Simulation summary

r2SCAN gives Ti7N8 (No. 123) a net magnetization of 0.00 Bohr magnetons per atom. r²SCAN+rVV10 predicts that ordered Cs0.5Na0.5HfTa16Bi2 (No. 123) has a net magnetization of 0.00 Bohr magnetons per atom. r2SCAN predicts that Ni2Te3 (R-3c) has a net magnetization of 0.00 Bohr magnetons per atom. PBEsol gives Sc15VRu8OsPt7 (R3m) a net magnetization of 0.00 Bohr magnetons per atom. HSE06 predicts that NaBaHfTaO6 (No. 216) has a net magnetization of 0.00 Bohr magnetons per atom. r²SCAN+rVV10 predicts that Ag3AuSe2 (No. 214) has a net magnetization of 0.00 Bohr magnetons per atom. r²SCANh predicts that LiFeO2 (No. 227) has a net magnetization of 1.25 Bohr magnetons per atom. r2SCAN gives Hf3TaMo4C8 (No. 10) a net magnetization of 0.00 Bohr magnetons per atom. r²SCAN+rVV10 gives 2H-CrS2 (P63/mmc) a net magnetization of 0.00 Bohr magnetons per atom. r2SCAN gives Zr6Pt7Ga16 (No. 225) a net magnetization of 0.00 Bohr magnetons per atom. r²SCAN+U predicts that CaMnFeO4 (No. 174) has a net magnetization of 0.14 Bohr magnetons per atom. LDA predicts that ThHf7C8 (No. 225) has a net magnetization of 0.00 Bohr magnetons per atom.